Computed values

indium-doped wurtzite AlN (16.7% of cation sites), stress-free, one quasi-random Al40In8N48 cell / DFT-HSE06 (remark: the same calculation in r2SCAN+rVV10 missed its lab check) / squared thickness-mode coupling factor k_t² 5.7 %
wurtzite GaN co-doped with Zn (16.7% of cation sites) and Hf (16.7% of cation sites), (0001) film at -2% biaxial strain, one quasi-random Ga32Zn8Hf8N48 cell / DFT-r2SCAN (remark: not checked against measurements) / squared thickness-mode coupling factor k_t² 2.1 %
wurtzite GaN with Mg on 16.7% of the cation sites and Zr on 16.7% of the cation sites, (0001) film at +2% biaxial strain, one quasi-random Ga32Mg8Zr8N48 cell / DFT-PBEsol (remark: not checked against measurements) / squared thickness-mode coupling factor k_t² 18.3 %
wurtzite ZnO with Li on 8.33% of the cation sites and compensating vacancies on 4.17% of the O sites, stress-free, one quasi-random Zn44Li4O46 cell / DFT-HSE06 (remark: not checked against measurements) / squared thickness-mode coupling factor k_t² 8.2 %
wurtzite GaN with In on 8.33% of the cation sites, (0001) film at 0% biaxial strain, one quasi-random Ga44In4N48 cell / DFT (LDA) (remark: not checked against measurements) / squared thickness-mode coupling factor k_t² 1.9 %
wurtzite GaN with Ca on 4.17% of the cation sites and Ti on 4.17% of the cation sites, stress-free, one quasi-random Ga44Ca2Ti2N48 cell / DFT-HSE06 (remark: not checked against measurements) / squared thickness-mode coupling factor k_t² 2.0 %
wurtzite AlN with oxygen substituted on 12.5% of anion sites and a compensating cation-vacancy concentration of 4.17% of cation sites, stress-free, Al46N42O6 cell / DFT (LDA) (remark: the same calculation in r2SCAN+rVV10 missed its lab check) / squared thickness-mode coupling factor k_t² 7.6 %
wurtzite Al0.75Sc0.25N co-doped with Mg (2.08% of cation sites) and Zr (2.08% of cation sites), stress-free, one quasi-random Al34Sc12ZrMgN48 cell / DFT-PBEsol (remark: the same calculation in r2SCAN+rVV10 missed its lab check) / squared thickness-mode coupling factor k_t² 18.5 %
w-Zn0.67Mg0.33O with 2.08% Se on the anion sublattice, stress-free, one quasi-random Zn32Mg16O47Se cell / DFT-r2SCAN (remark: not checked against measurements) / squared thickness-mode coupling factor k_t² 12.1 %
wurtzite ZnO with Se on 2.08% of the anion sites, stress-free, Zn48O47Se cell / DFT-HSE06 (remark: not checked against measurements) / squared thickness-mode coupling factor k_t² 6.9 %
wurtzite AlN with La on 33.3% of the cation sites, stress-free, one quasi-random Al32La16N48 cell / r²SCAN+rVV10 (remark: this method missed its lab check) / squared thickness-mode coupling factor k_t² 3.4 %
wurtzite AlN co-doped with Mg (8.33% of cation sites) and Si (8.33% of cation sites), (0001) film at +3% biaxial strain, one quasi-random Al40Mg4Si4N48 cell / DFT (LDA) (remark: the same calculation in r2SCAN+rVV10 missed its lab check) / squared thickness-mode coupling factor k_t² 18.9 %
wurtzite-structure ZnO with an overall cation-site Mg fraction of 50% and the dopants filling adjacent cation layers along c in turn, stress-free, Zn24Mg24O48 cell / DFT-PBEsol (remark: not checked against measurements) / squared thickness-mode coupling factor k_t² 15.5 %
wurtzite Al0.75Sc0.25N with O on 6.25% of the anion sites and compensating vacancies on 2.08% of the cation sites, (0001) film at -1% biaxial strain, one quasi-random Al35Sc12N45O3 cell / DFT-PBEsol (remark: the same calculation in r2SCAN+rVV10 missed its lab check) / squared thickness-mode coupling factor k_t² 11.9 %
wurtzite AlN co-doped with Ca (25% of cation sites) and Hf (25% of cation sites), stress-free, one quasi-random Al24Ca12Hf12N48 cell / DFT-HSE06 (remark: the same calculation in r2SCAN+rVV10 missed its lab check) / squared thickness-mode coupling factor k_t² 26.3 %
wurtzite AlN with Sc on 16.7% of the cation sites, with the dopants confined to every second basal plane, stress-free, Al40Sc8N48 cell / DFT-HSE06 (remark: the same calculation in r2SCAN+rVV10 missed its lab check) / squared thickness-mode coupling factor k_t² 11.0 %